DFT results

gold bismuth sulfide Au₄Bi₂S (P2₁/m); r²SCAN+rVV10; average volume per atom 22 Å3/atom
niobium vanadium oxide NbVO₅ (P4₂/m); r2SCAN meta-GGA; calculated E_g 2.0 eV
SnGe₇P₁₆ (Pm); the Wannier-Mott model (on r²SCAN's masses and permittivity); Wannier-Mott exciton binding energy 0.044 eV; Wannier-Mott exciton radius 19.0 Å
CuAl2O4 (I41/amd); r²SCANh; calculated E_g 2.1 eV